Simulation summary

Calculations on rock-salt lanthanum antimonide (Fm3̄m) ((001) plane strained biaxially by +2%) with PBE yield a lowest optical phonon at the zone centre (negative if imaginary) of 100.0 cm⁻¹.
Calculations on hafnium dioxide (HfO₂) (P4₂/nmc) (+1.5% strain applied along the [001] axis) with PBEsol yield a lowest optical phonon at the zone centre (negative if imaginary) of 78.32 cm⁻¹ and a mean electronic relative permittivity of 5.104. When unstrained HfO2 (phase not stated) is measured, the electronic permittivity is 4 (from refractive index squared).
With LDA, we obtain for a free-standing 2D crystal of Bi₂Se₂Te (-2% equibiaxial in-plane strain) a lowest optical phonon at the zone centre (negative if imaginary) of 44.29 cm⁻¹.
With MACE-MPA-0 (machine-learned potential), we obtain for ZnTiCo6C2 (P4/mmm) a lowest optical phonon at the zone centre (negative if imaginary) of 103.1 cm⁻¹.